Simulation summary

ABC-type thermal ALD of Cu on Cu(111) (A = Cu(acac)2, B = HI, C = H2), doses: 10 Pa for 2 s then 100 Pa for 10 s then 100 Pa for 10 s, with 5 s purges, acac: acetylacetonate / a mean-field microkinetic model on optB88-vdW//rev-vdW-DF2 (worse than guessing on published processes) (remark: this model missed its lab check; the precursor already loosens a ligand as it lands; the model has no sink for the precursor's carbon, so any that stays limits growth; the window has gaps) / ALD window lower temperature limit, 50–400 °C scan: 100 °C
NH2/H-terminated GaN(10-10) (one NH2 per surface Ga, one H per surface N), etch step *Ga + *NH2 + HCl(g) + H2O(g) → *Ga-Cl + H2O(g) + NH3(g) (HCl turning NH2 into NH3, with H2O as the proton's relay), computational cell spanning 0.99 nm² in the surface plane / HSE06-D3(BJ)//r2SCAN+rVV10 (remark: not checked against measurements) / co-adsorption energy of the two reactant molecules (negative if bound): -1.06 eV / reaction energy from separated reactants to separated products: -1.10 eV / overall reaction energy at the best site identified (reactants and products both separated): -1.20 eV / final-state energy relative to the separated reactants (products still adsorbed): -2.05 eV / E(both gaseous products desorbed) − E(both adsorbed): 0.95 eV